Au5Ag4In2 (space group Pbam), neutral Au-on-In antisite, 44-atom cell, from the pure elements by r2SCAN+D3(BJ) => formation energy 0.25 eV
ordered CsNa0.5Li0.5Te0.5Se0.5 (space group I212121, #24) by B3LYP => calculated band gap 3.56 eV
Hf3Zr3GaSb2 (10-10) (space group P-62m, #189), 13.0 Å thick film by PBEsol => density of states within about 0.2 eV of the Fermi level 0.989 states/eV per atom
ordered Ga0.5Al0.5P0.75Sb0.25 (space group Amm2, #38) by r2SCAN => lattice constant a 3.986 Å, lattice constant b 7.985 Å, lattice constant c 11.26 Å
SrNb2O6 (space group P-31m, #162) by PBEsol => formation energy -2.94 eV per atom
TiMo3S6Se2 (space group Pmm2), neutral S vacancy (next to 2 Mo and 1 Ti), 24-atom cell by r2SCAN => density of states within about 0.4 eV of the Fermi level 0.215 states/eV per atom
HfCoGe (001) (space group Pnma, #62), 7.1 Å thick film by PBEsol => work function 3.88 eV
HfTi2Al2 (100) (space group P4/mbm, #127), 7.4 Å thick film by optB88-vdW => work function 4.10 eV
KLiS (space group P63/mmc, #194) by PBEsol => calculated smallest direct gap 2.785 eV
Cd2ZnWO6 (010) (space group P21/c, #14), 8.2 Å thick film by PBEsol => ionization energy 6.23 eV
Y2CoSi2 (010) (space group C2/m, #12), 8.2 Å thick film by r2SCAN => work function 3.69 eV
ordered Sc0.4In0.4Ga0.2N (space group C2/m, #12) by SevenNet-l3i5 (machine-learned potential) => shear modulus (Hill average) 90.48 GPa, Young's modulus (Hill average) 233.4 GPa, Poisson's ratio (Hill average) 0.290, longitudinal speed of sound in a polycrystal 6.902 km/s, transverse speed of sound in a polycrystal 3.753 km/s, elastic Debye temperature 546.4 K